First-principles data

DFT-PBEsol predicts that the band of the Hf-O stretch of OH bonded to Hf (mixed with the bend of OH bonded to Hf; the 2nd highest in wavenumber of 3 such; one mode per cell) at the reacting site before the step Hf-O-H* + SiCl4 → Hf-O-SiCl3* + HCl (earlier: HfCl4 binds at O-H and loses Cl as HCl, then H2O replaces the grafted group's Cl with OH, releasing HCl (three times)) on α-cristobalite SiO2(101) with 4.9 single silanols per nm² (1.6 nm² cell) (remark: not checked against measurements; less sure, as it couples to atoms that were held) has an infrared intensity (per cell, field normal to the surface) of 1.7 km/mol.